DFT results

DFT-r2SCAN run on Cu25Nb18.8Ni18.8Ti18.8Zr18.8 metallic glass (remark: a learned potential made the glass; this method failed its lab check) finished: thermal conductivity at 600 K = 10.2 W m-1 K-1
DFT-r2SCAN run on a-W0.6B0.4 (remark: a learned potential made the glass; this method failed its lab check) finished: thermal conductivity at 100 K = 1.93 W m-1 K-1, thermal conductivity at 150 K = 2.71 W m-1 K-1, thermal conductivity at 200 K = 3.46 W m-1 K-1, thermal conductivity at 250 K = 4.18 W m-1 K-1, thermal conductivity at 400 K = 6.32 W m-1 K-1, thermal conductivity at 500 K = 7.76 W m-1 K-1
DFT-r2SCAN run on Mo37W63 metallic glass (remark: a learned potential made the glass; some cells are partly ordered; this method failed its lab check) finished: thermal conductivity at 600 K = 13.1 W m-1 K-1
DFT-r2SCAN run on Ag3Mg70Zn27 metallic glass (remark: a learned potential made the glass; this method failed its lab check) finished: thermal conductivity at 100 K = 5.40 W m-1 K-1, thermal conductivity at 150 K = 8.06 W m-1 K-1, thermal conductivity at 200 K = 10.7 W m-1 K-1, thermal conductivity at 250 K = 13.3 W m-1 K-1, thermal conductivity at 400 K = 21.1 W m-1 K-1, thermal conductivity at 500 K = 26.3 W m-1 K-1
DFT-r2SCAN run on a-N22Ni50Ti28 (remark: a learned potential made the glass; the alloy has partly unmixed; some cells are partly ordered; this method failed its lab check) finished: thermal conductivity at 600 K = 8.16 W m-1 K-1
DFT-r2SCAN run on Ni0.5Pd0.5 metallic glass (remark: a learned potential made the glass; some cells are partly ordered; this method failed its lab check) finished: thermal conductivity at 100 K = 4.54 W m-1 K-1, thermal conductivity at 150 K = 6.62 W m-1 K-1, thermal conductivity at 200 K = 8.65 W m-1 K-1, thermal conductivity at 250 K = 10.7 W m-1 K-1, thermal conductivity at 400 K = 16.7 W m-1 K-1, thermal conductivity at 500 K = 20.6 W m-1 K-1
DFT-r2SCAN run on Ta0.8Si0.2 metallic glass (remark: a learned potential made the glass; this method failed its lab check) finished: thermal conductivity at 100 K = 1.79 W m-1 K-1, thermal conductivity at 150 K = 2.52 W m-1 K-1, thermal conductivity at 200 K = 3.23 W m-1 K-1, thermal conductivity at 250 K = 3.94 W m-1 K-1, thermal conductivity at 400 K = 6.05 W m-1 K-1, thermal conductivity at 500 K = 7.48 W m-1 K-1
DFT-r2SCAN run on Mo45Ni55 metallic glass (remark: a learned potential made the glass; this method failed its lab check) finished: thermal conductivity at 100 K = 2.66 W m-1 K-1, thermal conductivity at 150 K = 3.82 W m-1 K-1, thermal conductivity at 200 K = 4.92 W m-1 K-1, thermal conductivity at 250 K = 6.00 W m-1 K-1, thermal conductivity at 400 K = 9.22 W m-1 K-1, thermal conductivity at 500 K = 11.4 W m-1 K-1